{"compound": "BaAg2Zn3", "space_group": "P6/mmm, #191", "method": "r2SCAN", "mean Bader basin volume (Ba) [Å³]": 26.3, "mean Bader basin volume (Ag) [Å³]": 21.4, "mean Bader basin volume (Zn) [Å³]": 19.0}
{"compound": "La3Mg5", "space_group": "Im-3m, #229", "method": "r2SCAN", "mean Bader basin volume (La) [Å³]": 33.6, "mean Bader basin volume (Mg) [Å³]": 27.9}
{"compound": "Ba3Sn2Bi2", "space_group": "C2/m", "method": "r2SCAN+rVV10", "mean Bader basin volume (Ba) [Å³]": 31.8, "mean Bader basin volume (Sn) [Å³]": 39.9, "mean Bader basin volume (Bi) [Å³]": 49.8}
{"compound": "MnInCr2O6", "space_group": "P1, #1", "method": "r2SCAN+U", "mean Bader basin volume (Mn) [Å³]": 8.2, "mean Bader basin volume (In) [Å³]": 11.6, "mean Bader basin volume (Cr) [Å³]": 7.8, "mean Bader basin volume (O) [Å³]": 11.7}
{"compound": "BaZnTiF7", "space_group": "P21/c, #14", "method": "r2SCAN+U", "mean Bader basin volume (Ba) [Å³]": 23.5, "mean Bader basin volume (Zn) [Å³]": 8.5, "mean Bader basin volume (Ti) [Å³]": 8.0, "mean Bader basin volume (F) [Å³]": 13.4}
{"compound": "Ba4HfP4", "space_group": "P-43n, #218", "method": "r2SCAN+rVV10", "mean Bader basin volume (Ba) [Å³]": 29.7, "mean Bader basin volume (Hf) [Å³]": 15.1, "mean Bader basin volume (P) [Å³]": 40.3}
{"compound": "Ra2NBr", "space_group": "R-3m, #166", "method": "r2SCAN+rVV10", "mean Bader basin volume (Ra) [Å³]": 32.0, "mean Bader basin volume (N) [Å³]": 22.1, "mean Bader basin volume (Br) [Å³]": 39.9}
{"compound": "Tl2LaYS4", "space_group": "P2/m, #10", "method": "r2SCAN+rVV10", "mean Bader basin volume (Tl) [Å³]": 30.5, "mean Bader basin volume (La) [Å³]": 20.9, "mean Bader basin volume (Y) [Å³]": 14.8, "mean Bader basin volume (S) [Å³]": 30.4}
{"compound": "Rb4Ba2SnSb4", "space_group": "Cc, #9", "method": "r2SCAN+rVV10", "mean Bader basin volume (Rb) [Å³]": 31.7, "mean Bader basin volume (Ba) [Å³]": 32.3, "mean Bader basin volume (Sn) [Å³]": 28.1, "mean Bader basin volume (Sb) [Å³]": 58.2}
{"compound": "La3Mg4Rh4", "space_group": "Immm, #71", "method": "r2SCAN", "mean Bader basin volume (La) [Å³]": 22.7, "mean Bader basin volume (Mg) [Å³]": 7.3, "mean Bader basin volume (Rh) [Å³]": 35.0}
{"compound": "Y8InSb3Te4", "space_group": "R-3m, #166", "method": "r2SCAN+rVV10", "mean Bader basin volume (Y) [Å³]": 17.2, "mean Bader basin volume (In) [Å³]": 41.0, "mean Bader basin volume (Sb) [Å³]": 41.9, "mean Bader basin volume (Te) [Å³]": 41.9}
{"compound": "Ag4RhF7", "space_group": "C2/m, #12", "method": "r2SCAN", "mean Bader basin volume (Ag) [Å³]": 18.2, "mean Bader basin volume (Rh) [Å³]": 11.5, "mean Bader basin volume (F) [Å³]": 12.0}
{"compound": "NaPb2IrO6", "space_group": "R3, #146", "method": "r2SCAN", "mean Bader basin volume (Na) [Å³]": 7.7, "mean Bader basin volume (Pb) [Å³]": 18.9, "mean Bader basin volume (Ir) [Å³]": 10.9, "mean Bader basin volume (O) [Å³]": 13.5}
{"compound": "MgAl2Se4", "space_group": "R-3m, #166", "method": "r2SCAN+rVV10", "mean Bader basin volume (Mg) [Å³]": 5.8, "mean Bader basin volume (Al) [Å³]": 6.6, "mean Bader basin volume (Se) [Å³]": 37.2}
{"compound": "Y3ZrZn2", "space_group": "P4/mmm", "method": "r2SCAN", "mean Bader basin volume (Y) [Å³]": 18.6, "mean Bader basin volume (Zr) [Å³]": 35.2, "mean Bader basin volume (Zn) [Å³]": 27.7}
{"compound": "Ba6RhSn2", "space_group": "P21/c, #14", "method": "r2SCAN", "mean Bader basin volume (Ba) [Å³]": 37.5, "mean Bader basin volume (Rh) [Å³]": 35.6, "mean Bader basin volume (Sn) [Å³]": 69.0}
{"compound": "ordered Ba0.25Ca0.75Mg2", "space_group": "R3m, #160", "method": "r2SCAN", "mean Bader basin volume (Ba) [Å³]": 32.9, "mean Bader basin volume (Ca) [Å³]": 18.7, "mean Bader basin volume (Mg) [Å³]": 33.5}
{"compound": "KErSnI6", "space_group": "P312, #149", "method": "r2SCAN+rVV10", "mean Bader basin volume (K) [Å³]": 22.9, "mean Bader basin volume (Er) [Å³]": 16.4, "mean Bader basin volume (Sn) [Å³]": 24.9, "mean Bader basin volume (I) [Å³]": 53.9}
{"compound": "La2C2O", "space_group": "C2/c, #15", "method": "r2SCAN", "mean Bader basin volume (La) [Å³]": 22.5, "mean Bader basin volume (C) [Å³]": 15.9, "mean Bader basin volume (O) [Å³]": 18.6}
{"compound": "Rb2AgAlSb2", "space_group": "Ibam", "method": "r2SCAN+rVV10", "mean Bader basin volume (Rb) [Å³]": 30.3, "mean Bader basin volume (Ag) [Å³]": 23.5, "mean Bader basin volume (Al) [Å³]": 10.6, "mean Bader basin volume (Sb) [Å³]": 46.6}
{"compound": "La2YCo2", "space_group": "C2/c, #15", "method": "r2SCAN", "mean Bader basin volume (La) [Å³]": 27.6, "mean Bader basin volume (Y) [Å³]": 20.5, "mean Bader basin volume (Co) [Å³]": 25.7}
{"compound": "Cs2TlIn3I6", "space_group": "C2/m, #12", "method": "r2SCAN+rVV10", "mean Bader basin volume (Cs) [Å³]": 38.9, "mean Bader basin volume (Tl) [Å³]": 34.9, "mean Bader basin volume (In) [Å³]": 33.4, "mean Bader basin volume (I) [Å³]": 52.8}
{"compound": "AlCrRhO6", "space_group": "P42nm, #102", "method": "r2SCAN", "mean Bader basin volume (Al) [Å³]": 3.2, "mean Bader basin volume (Cr) [Å³]": 6.5, "mean Bader basin volume (Rh) [Å³]": 10.3, "mean Bader basin volume (O) [Å³]": 11.0}
{"compound": "RbUOS2", "space_group": "P21/m, #11", "method": "r2SCAN+rVV10", "mean Bader basin volume (Rb) [Å³]": 27.7, "mean Bader basin volume (U) [Å³]": 18.5, "mean Bader basin volume (O) [Å³]": 18.9, "mean Bader basin volume (S) [Å³]": 33.3}